When thermal ALD of CuAl2 on Al/Cu-terminated θ-CuAl2(101) from Cu(hfac)(cod), then Al(CH3)3 (doses: 10 Pa for 2 s then 100 Pa for 10 s, with 5 s purges, cod: 1,5-cyclooctadiene, hfac: hexafluoroacetylacetonate) is calculated with a mean-field microkinetic model on optB88-vdW//rev-vdW-DF2 (worse than guessing on published processes) (remark: this model missed its lab check; the precursor already loosens a ligand as it lands; the model has no sink for the precursor's carbon, so any that stays limits growth; saturation is unsure, as dense layers rebuild the surface; no growth of CuAl2, with solid C favoured; that may be false, as this functional puts deposition too far uphill), the net Al growth per cycle at 200 °C is 0.00 atoms/nm² and the net Cu growth per cycle at 200 °C is 0.00 atoms/nm². When thermal ALD of NiAl on its own Al-terminated (100) surface, Ni(CH2CHCH2)Cp then AlCl3 then H2 (doses: 10 Pa for 2 s then 100 Pa for 10 s then 100 Pa for 10 s, with 5 s purges) is calculated with a mean-field microkinetic model on RPBE//rev-vdW-DF2 (worse than guessing on published processes) (remark: this model missed its lab check; growth from the precursor alone may be false; the precursor already loosens a ligand as it lands; the model has no sink for the precursor's carbon, so any that stays limits growth; self-limited growth, off the film's composition, with solid C favoured), the net Al growth per cycle at 400 °C is 0.56 atoms/nm² and the net Ni growth per cycle at 400 °C is 0.95 atoms/nm².